compound & symmetry & functional & result \\
\hline
Ga$_{2}$Ge$_{2}$O$_{7}$ & #12 & r²SCAN & ratio of bulk modulus to shear modulus 3.14; v$_{l}$ 6.84 km/s; shear wave velocity 3.23 km/s; average sound velocity 3.64 km/s; Debye temperature (Θ$_{D}$) 484 K; glass limit of κ$_{lat}$ 1.5 W/(m·K) \\
CsMgPO$_{4}$·6H$_{2}$O & #216 & r²SCAN & principal component of the electric field gradient at the cesium site 0.00 ×10²¹ V/m²; principal component of the electric field gradient at the magnesium site 0.00 ×10²¹ V/m²; principal component of the electric field gradient at the hydrogen site 2.94 ×10²¹ V/m²; asymmetry parameter of the electric field gradient at H 0.15; unsigned quadrupole coupling constant (QCC) of H 0.203 MHz; highest-frequency H NQR line 0.160 MHz \\